Formula	Space group	System	Functional	Result	measured
V3PdCu	P4/nmm	-	r²SCAN	shear modulus 57 GPa; Young's modulus 153 GPa	-
CuGeAsS	R3m	neutral vacant sulfur site (VS), S-rich	r²SCAN	defect formation energy 1.73 eV	-
VNbTa	Fmm2	-	r²SCAN	compression modulus 166 GPa	-
W$_{4}$Hf$_{9}$B	P6$_{3}$/mmc	-	r²SCAN	mass per unit volume 14.52 g/cc; energy above the convex hull of competing phases 10 meV/atom; cohesive energy per atom 7.03 eV atom⁻¹; density of states at the Fermi level 0.53 per eV per atom	-
Ni$_{4}$Co$_{5}$	I4/mmm	-	r²SCAN	formation energy per atom 0.00 eV atom⁻¹	-
Ir$_{7}$Ti (211)	Fm$\bar{3}$m	-	r²SCAN	γ$_{surf}$ 3.04 J/m^2	-
yavapaiite-type BaGeP$_{2}$O$_{8}$	-	-	r²SCAN+rVV10	mass per unit volume 4.32 g/cc; energy above the convex hull of competing phases -43 meV/atom; cohesive energy per atom 5.63 eV atom⁻¹	-
MoTiN$_{2}$	Pmmn	-	r²SCAN	compression modulus 331 GPa	-
Al$_{3}$Ir$_{2}$Li$_{3}$ (0001)	R3m	-	r²SCAN	γ$_{surf}$ 0.94 J/m^2	-
SnGe$_{3}$ (210)	P$\bar{4}$m2	-	r²SCAN+rVV10	γ$_{surf}$ 1.09 J/m^2	-
BaPbTi2O6	Amm2	-	HSE	volume per atom 13.4 Å^3/atom	-
NaCaPt2Ge	C2, monoclinic	-	r²SCAN	total magnetic moment per atom 0.00 μB per atom	-
Mo$_{3}$S$_{3}$Cl	R$\bar{3}$	-	r²SCAN	total magnetic moment per atom 0.00 μB per atom	-
ZnMg$_{3}$Se$_{4}$	Pmn2$_{1}$	-	HSE	calculated E$_{g}$ (direct) 3.39 eV; calculated E$_{g}$ (with SOC) 3.26 eV	-
silver tantalate	R$\bar{3}$c	-	r²SCAN	mass per unit volume 9.23 g/cc; energy above the convex hull of competing phases -1 meV/atom; cohesive energy per atom 6.07 eV atom⁻¹	AgTaO3 (perovskite type): density = 9.244 g/cm³ (X-ray cell volume)
CdCs$_{2}$Se$_{2}$	Ibam	-	HSE	calculated E$_{g}$ (direct) 2.97 eV; calculated E$_{g}$ (with SOC) 2.85 eV	-
C49 hafnium disilicide (001)	Cmcm	-	r²SCAN+rVV10	γ$_{surf}$ 1.74 J/m^2	-
Zn$_{2}$SiTe$_{4}$	I$\bar{4}$	-	r²SCAN	compression modulus 37 GPa	-
La3Cu2Si3	Cmcm	-	r²SCAN	total magnetic moment per atom 0.00 μB per atom	-
β1-ZnNi (101)	-	-	the study of adsorption in the RPA (on RPBE's orbitals and structures)	E$_{top}$ − E$_{other}$ for CO (RPA, most favorable other site) -0.05 eV; RPA energy of H at the top site relative to its most stable non-top site 0.32 eV	-
Zr$_{7}$N$_{8}$	P$\bar{1}$	nickel interstitial defect (Ni$_{i}$)	r²SCAN	binding energy of a single interstitial Ni atom -0.90 eV; volume occupied by a single inserted Ni atom 2.8 Å3; Δμ$_{tot}$ of the cell upon incorporation of a single Ni atom 0.00 μB	-
Cd4BeS5	I-4	-	r²SCAN	compression modulus 66 GPa	-
marcasite iron ditelluride	-	palladium substituting for iron (PdFe)	r²SCAN, against HSE06's band edges	defect-related photoluminescence (PL) peak energy 0.76 eV; classical carrier capture barrier ΔE$_{b}$ 3.71 eV	-
Ga$_{6}$Fe$_{6}$Hf	Immm	-	r²SCAN	total magnetic moment per atom 1.07 μB per atom	-